Simulation summary

Sc3Te4 (scandium telluride) in Pbam, No. 55, bromine replacing tellurium (4-fold site), 1 in 16 by PBEsol -> substitution energy -0.4 eV
intermetallic La6RhCo2 in P-31m, No. 162, yttrium replacing lanthanum, 1 in 18 by PBEsol -> substitution energy 0.0 eV